At the PET-OMAD-S (machine-learned potential) level, HfZrC2 (space group P4/mmm) (remark: without LO-TO splitting) shows a highest Γ-point phonon frequency of 548 1/cm.

At the DFT-PBEsol level, HgCs$_{2}$ClBr$_{3}$ (space group Immm) ((100) plane strained biaxially by +1%) (remark: without LO-TO splitting) shows a highest Γ-point phonon frequency of 193 1/cm.